First-principles data

With hybrid DFT (HSE06), we obtain for C5H10Cl3MoO2 (space group P-1, triclinic) a calculated minimum direct band gap of 3.12 eV.

Calculations on NiSbO4 (space group I41md, tetragonal) with hybrid DFT (HSE06) yield a calculated minimum direct band gap of 0.88 eV.

Calculations on AlCa2SbO6 (space group P21/c, monoclinic) with hybrid DFT (HSE06) yield a calculated minimum direct band gap of 5.24 eV, a calculated band gap in the presence of spin-orbit coupling of 5.15 eV and a calculated lowest direct energy gap with spin–orbit effects of 5.25 eV.

Calculations on PuTl2I2Br4 (space group C2/m, monoclinic) with r²SCAN+U yield a calculated minimum direct band gap of 1.01 eV and a calculated band gap in the presence of spin-orbit coupling of 0.90 eV.

Calculations on FeRa2SbO6 (space group Fm-3m, cubic) with hybrid DFT (HSE06) yield a calculated minimum direct band gap of 3.33 eV and a calculated band gap in the presence of spin-orbit coupling of 3.20 eV.

With hybrid DFT (HSE06), we obtain for YCaF5 (space group C2/c, monoclinic) a calculated minimum direct band gap of 9.44 eV and a calculated band gap in the presence of spin-orbit coupling of 9.44 eV.

Calculations on PuAc2LiS5 (space group Cmc21, orthorhombic) with DFT (r2SCAN) yield a calculated minimum direct band gap of 0.64 eV and a calculated band gap in the presence of spin-orbit coupling of 0.39 eV.

Calculations on Hg2F5 (space group P-1, triclinic) with hybrid DFT (HSE06) yield a calculated minimum direct band gap of 1.65 eV and a calculated band gap in the presence of spin-orbit coupling of 1.60 eV.

With GW (G₀W₀@r²SCAN), we obtain for huntite-type lanthanum iron borate a calculated minimum direct band gap of 3.76 eV, a calculated band gap in the presence of spin-orbit coupling of 3.74 eV, a renormalisation factor Z at the valence-band maximum of 0.71 and a spectral weight of the quasiparticle peak at the CBM of 0.64.

With hybrid DFT (HSE06), we obtain for SrEu2SbI3 (space group P4/mmm) a calculated minimum direct band gap of 1.08 eV.

With r²SCAN+U, we obtain for Na3LiMn2O6 (space group C2/m) a calculated minimum direct band gap of 2.62 eV.

With hybrid DFT (HSE06), we obtain for AcSr2NaO4 (space group P2/m, monoclinic) a calculated minimum direct band gap of 4.14 eV, a calculated band gap in the presence of spin-orbit coupling of 3.95 eV and a calculated lowest direct energy gap with spin–orbit effects of 4.09 eV.

Calculations on TiNbI6 (space group C2/m) with hybrid DFT (HSE06) yield a calculated minimum direct band gap of 1.00 eV.

Calculations on AlTlSiO4 (space group Pnma, orthorhombic) with hybrid DFT (HSE06) yield a calculated minimum direct band gap of 4.87 eV, a calculated band gap in the presence of spin-orbit coupling of 4.62 eV and a calculated lowest direct energy gap with spin–orbit effects of 4.66 eV.

Calculations on PuInCl4 (space group C2/c, monoclinic) with r²SCAN+rVV10 yield a calculated minimum direct band gap of 0.94 eV and a calculated band gap in the presence of spin-orbit coupling of 0.73 eV.

Experimentally, CdS (P63mc) has a band gap of 2.53 eV (298 K) and a band gap of 2.4 eV (bulk). Calculations on cadmium sulphide (space group I4/m, tetragonal) with hybrid DFT (HSE06) yield a calculated minimum direct band gap of 2.32 eV and a calculated band gap in the presence of spin-orbit coupling of 2.32 eV.

With hybrid DFT (HSE06), we obtain for HoPrRb2O4 (space group P2/m, monoclinic) (remark: 4f levels left out) a calculated minimum direct band gap of 4.70 eV.

With hybrid DFT (HSE06), we obtain for PtSr2BaO6 (space group P21/c, monoclinic) a calculated minimum direct band gap of 0.99 eV.

With hybrid DFT (HSE06), we obtain for SnKBr2F (space group P21/m, monoclinic) a calculated minimum direct band gap of 3.85 eV, a calculated band gap in the presence of spin-orbit coupling of 3.64 eV and a calculated lowest direct energy gap with spin–orbit effects of 3.78 eV.

Calculations on ThCe3Cs3Te8 (space group R-3m, rhombohedral) with hybrid DFT (HSE06) yield a calculated minimum direct band gap of 2.13 eV.

With DFT (r2SCAN), we obtain for Sr2GeS8O28 (space group P21/c, monoclinic) a calculated minimum direct band gap of 4.48 eV.

Calculations on VBaOF4 (space group Pca21, orthorhombic) with hybrid DFT (HSE06) yield a calculated minimum direct band gap of 3.10 eV.

With hybrid DFT (HSE06), we obtain for WHo6O12 (space group R-3, rhombohedral) (remark: 4f levels left out) a calculated minimum direct band gap of 4.51 eV, a calculated band gap in the presence of spin-orbit coupling of 4.33 eV and a calculated lowest direct energy gap with spin–orbit effects of 4.39 eV.

Calculations on NiLiNaH4 (space group I4mm, tetragonal) with hybrid DFT (HSE06) yield a calculated minimum direct band gap of 1.85 eV.

With r²SCAN+U, we obtain for MgCoSn2V3P6O24 (space group P1, triclinic) a calculated minimum direct band gap of 0.77 eV and a calculated band gap in the presence of spin-orbit coupling of 0.77 eV.

Calculations on CaBaLi2As2 (space group P-3m1, trigonal) with hybrid DFT (HSE06) yield a calculated minimum direct band gap of 1.59 eV and a calculated band gap in the presence of spin-orbit coupling of 1.18 eV.

With hybrid DFT (HSE06), we obtain for MgCr2O10P2 (space group P-1, triclinic) a calculated minimum direct band gap of 1.63 eV.

With r²SCAN+rVV10, we obtain for PtTl2I4 (space group P4/mmm, tetragonal) a calculated minimum direct band gap of 1.24 eV and a calculated band gap in the presence of spin-orbit coupling of 0.71 eV.

Calculations on Rb2MnSe2 (space group Ibam) with hybrid DFT (HSE06) yield a calculated minimum direct band gap of 3.29 eV.

With hybrid DFT (HSE06), we obtain for C9H12O4 (space group P1, triclinic) a calculated minimum direct band gap of 4.55 eV and a calculated band gap in the presence of spin-orbit coupling of 4.55 eV.

Calculations on Tl4ThTe4 (space group C2/m) with hybrid DFT (HSE06) yield a calculated minimum direct band gap of 1.63 eV, a calculated band gap in the presence of spin-orbit coupling of 1.25 eV and a calculated lowest direct energy gap with spin–orbit effects of 1.27 eV.

With hybrid DFT (HSE06), we obtain for CdGd2S4 (space group Fd-3m, cubic) a calculated minimum direct band gap of 2.00 eV.